1. the Mo vacancy on Si-terminated C11b MoSi2(101), ideal cut, lowest-energy termination: DFT-r2SCAN (remark: not checked against measurements; its lowest form is Si vacancy plus Si on Mo's site; a lower path may exist; may depend on the cell's size; may not be converged with the cell's size; uses lower magnetic states in which it wasn't relaxed; this ideal face wouldn't be stable in equilibrium; an unusually large prefactor, for which the harmonic approximation is untested) Vineyard attempt frequency (across [010]) 3500 THz